Simulation summary

compound	space group	case	theory	remark	result
MnFe6Co	#139	-	PBEsol+DMFT	-	largest lasting magnetic moment of any d shell in the paramagnetic regime 2.828 Bohr magnetons; highest instantaneous on-site magnetic moment of the d electrons 3.228 Bohr magnetons
Mn2AlSi	#123	arsenic atom occupying a silicon lattice site (AsSi), substituted fraction x = 1/8	PBEsol+DMFT	-	largest lasting magnetic moment of any d shell in the paramagnetic regime 0.966 Bohr magnetons; highest instantaneous on-site magnetic moment of the d electrons 2.100 Bohr magnetons
RuSn2	I4/mcm	Fe substituting for Sn, 1 in 16	PBEsol+DMFT	-	largest lasting magnetic moment of any d shell in the paramagnetic regime 2.836 Bohr magnetons; highest instantaneous on-site magnetic moment of the d electrons 2.954 Bohr magnetons
NbBr2I2	#71	sulfur atom occupying an iodine lattice site (SI) (site 1 of 2), substituted fraction x = 1/16	PBEsol+DMFT	-	largest lasting magnetic moment of any d shell in the paramagnetic regime 0.378 Bohr magnetons; highest instantaneous on-site magnetic moment of the d electrons 1.661 Bohr magnetons
ordered VPtS1.5Se2.5	#8	-	PBEsol+DMFT	-	largest lasting magnetic moment of any d shell in the paramagnetic regime 1.122 Bohr magnetons; highest instantaneous on-site magnetic moment of the d electrons 1.979 Bohr magnetons
NiSnF6	#148	-	PBEsol+DMFT	-	largest lasting magnetic moment of any d shell in the paramagnetic regime 1.928 Bohr magnetons; highest instantaneous on-site magnetic moment of the d electrons 1.946 Bohr magnetons
Fe2Si	#164	(11-20) surface, 5.8 Å thick film	PBEsol+DMFT	-	largest lasting magnetic moment of any d shell in the paramagnetic regime 2.214 Bohr magnetons; highest instantaneous on-site magnetic moment of the d electrons 2.542 Bohr magnetons
Co7Ni2Cu	P3m1	Mn substituting for Co (site 5 of 7), 14.3% Mn	PBEsol+DMFT	-	largest lasting magnetic moment of any d shell in the paramagnetic regime 0.785 Bohr magnetons; highest instantaneous on-site magnetic moment of the d electrons 2.219 Bohr magnetons
NbNi2Al	#123	-	PBEsol+DMFT	-	largest lasting magnetic moment of any d shell in the paramagnetic regime 0.131 Bohr magnetons; highest instantaneous on-site magnetic moment of the d electrons 1.740 Bohr magnetons; quasiparticle mass renormalisation 1.247
Zr4FeCu3	P4/mmm	(110) surface, 6.8 Å film	PBEsol+DMFT	-	largest lasting magnetic moment of any d shell in the paramagnetic regime 0.230 Bohr magnetons; highest instantaneous on-site magnetic moment of the d electrons 1.776 Bohr magnetons; quasiparticle mass renormalisation 1.034
Tl2MnSnTe4	#121	magnesium atom occupying a thallium lattice site (MgTl), substituted fraction x = 1/8	PBEsol+DMFT	not the ground state	largest lasting magnetic moment of any d shell in the paramagnetic regime 4.792 Bohr magnetons; highest instantaneous on-site magnetic moment of the d electrons 4.814 Bohr magnetons
YBiV2O8	I-4m2	H substituting for O (site 2 of 2), 4.17% H	PBEsol+DMFT	-	largest lasting magnetic moment of any d shell in the paramagnetic regime 0.986 Bohr magnetons; highest instantaneous on-site magnetic moment of the d electrons 1.644 Bohr magnetons
HfNiP	P63/mmc	-	PBEsol+DMFT	-	largest lasting magnetic moment of any d shell in the paramagnetic regime 0.046 Bohr magnetons; highest instantaneous on-site magnetic moment of the d electrons 0.984 Bohr magnetons; quasiparticle mass renormalisation 1.081
NbFe4Rh	F-43m	Hf substituting for Nb, 1 in 4	PBEsol+DMFT	-	largest lasting magnetic moment of any d shell in the paramagnetic regime 1.197 Bohr magnetons; highest instantaneous on-site magnetic moment of the d electrons 2.089 Bohr magnetons
Hf2NbSb	#123	-	PBEsol+DMFT	-	largest lasting magnetic moment of any d shell in the paramagnetic regime 0.098 Bohr magnetons; highest instantaneous on-site magnetic moment of the d electrons 1.699 Bohr magnetons
CoPt2Cu4	#71	(010) surface, 3.6 Å thick film	PBEsol+DMFT	-	largest lasting magnetic moment of any d shell in the paramagnetic regime 1.877 Bohr magnetons; highest instantaneous on-site magnetic moment of the d electrons 1.966 Bohr magnetons
Co2Pd	P-62m	neutral Co vacancy (next to 6 Co and 6 Pd), 36-atom cell	PBEsol+DMFT	-	largest lasting magnetic moment of any d shell in the paramagnetic regime 1.498 Bohr magnetons; highest instantaneous on-site magnetic moment of the d electrons 1.853 Bohr magnetons
FeNiZn2	#99	neutral iron antisite on the zinc site (FeZn) (next to 4 Ni and 8 Zn), calculated in a cell of 32 atoms	PBEsol+DMFT	-	largest lasting magnetic moment of any d shell in the paramagnetic regime 1.965 Bohr magnetons; highest instantaneous on-site magnetic moment of the d electrons 2.392 Bohr magnetons
Hf2ZrNbN4	#166	(11-20) surface, 4.7 Å thick film	PBEsol+DMFT	-	largest lasting magnetic moment of any d shell in the paramagnetic regime 0.179 Bohr magnetons; highest instantaneous on-site magnetic moment of the d electrons 1.640 Bohr magnetons; quasiparticle mass renormalisation 1.041
ordered Ni3Sn0.5Ge0.5Se4	#44	-	PBEsol+DMFT	-	largest lasting magnetic moment of any d shell in the paramagnetic regime 0.358 Bohr magnetons; highest instantaneous on-site magnetic moment of the d electrons 1.075 Bohr magnetons; quasiparticle mass renormalisation 1.986
LaRu2Ge2	I4/mmm	(100) surface, 4.3 Å film	PBEsol+DMFT	-	largest lasting magnetic moment of any d shell in the paramagnetic regime 0.342 Bohr magnetons; highest instantaneous on-site magnetic moment of the d electrons 1.545 Bohr magnetons; quasiparticle mass renormalisation 1.361
Co2B	#140	nitrogen atom occupying a boron lattice site (NB), substituted fraction x = 1/8	PBEsol+DMFT	-	largest lasting magnetic moment of any d shell in the paramagnetic regime 0.539 Bohr magnetons; highest instantaneous on-site magnetic moment of the d electrons 1.540 Bohr magnetons
VSe	#63	magnesium atom occupying a vanadium lattice site (Mg_V), substituted fraction x = 1/16	PBEsol+DMFT	-	largest lasting magnetic moment of any d shell in the paramagnetic regime 2.919 Bohr magnetons; highest instantaneous on-site magnetic moment of the d electrons 3.064 Bohr magnetons
WP2	C2/m	Nb substituting for W, 1 in 12	PBEsol+DMFT	-	largest lasting magnetic moment of any d shell in the paramagnetic regime 0.096 Bohr magnetons; highest instantaneous on-site magnetic moment of the d electrons 1.699 Bohr magnetons